the (210) cubic Ni2BeAl surface (Fm-3m, No. 225) (spin polarisation off) was studied in r²SCAN, where its work function φ equals 4.49 eV.
Within r2SCAN+rVV10, the (01-12) rhombohedral AcO surface (R-3m, No. 166) is found to have a work function φ of 2.95 eV.
the (001) monoclinic GeNbSe surface (C2/m, No. 12) was studied in r2SCAN+rVV10, where its work function φ equals 5.04 eV.
the (111) cubic HfRe surface (Pm-3m, No. 221) was studied in r²SCAN, where its work function φ equals 3.99 eV.
the (001) tetragonal ZrNiSi2 surface (P4/nmm, No. 129) was studied in r²SCAN, where its work function φ equals 5.01 eV.
Within r²SCAN, the (0001) rhombohedral NaZr2O2 surface (R-3m, No. 166) is found to have a work function φ of 2.61 eV.
Within r²SCAN, the (001) tetragonal Na2PtCuAl4Ge2 surface (I4/mmm, No. 139) is found to have a work function φ of 2.21 eV.
Within r2SCAN+rVV10, the (100) monoclinic AuRuTe4 surface (P2/m, No. 10) is found to have a work function φ of 5.15 eV.